HSE06 hybrid DFT run on AlGaPSb (Pm, No. 6) finished: computed band gap = 0.7 eV
N12 run on W₃Mo₂S₁₀ (Cm, No. 8) finished: computed band gap = 1.0 eV
WC run on K2SBr5Cl (I4mm) finished: computed band gap = 1.2 eV
HSE06 hybrid DFT run on ZrGa₂Al₃(001) slab (C2/c, No. 15), 7.8 Å thick film finished: computed band gap = 0.0 eV
HSE06 hybrid DFT run on Pd₂P(311) slab (Fm3̄m, No. 225), 8.5 Å thick film finished: computed band gap = 0.0 eV
DSH run on Si₂S₃ (R3̄, No. 148) finished: computed band gap = 1.2 eV
HSEsol run on Cu₂SiS₃, (010) thin film, around 11 Å in thickness, indices relative to the ordered structure's axes, outermost S exchanged for Te finished: computed band gap = 0.0 eV
r2SCAN meta-GGA run on MgSn2O3 (C2/m) finished: computed band gap = 2.0 eV
HSE06 hybrid DFT run on Sr₂ZrO₄(010) slab (Pbam, No. 55), 5.1 Å thick film finished: computed band gap = 3.8 eV
HSE06 hybrid DFT run on WCu₄Al₃(110) slab (P4/mmm, No. 123), 5.8 Å thick film finished: computed band gap = 0.0 eV
r2SCAN+rVV10 run on Ag2TcI6 (R-3), sheet, 1 layer finished: computed band gap = 0.0 eV
HSE06@PBE run on MoSeTe (P6₃mc, No. 186), isolated sheet, 2-layer stack finished: computed band gap = 1.2 eV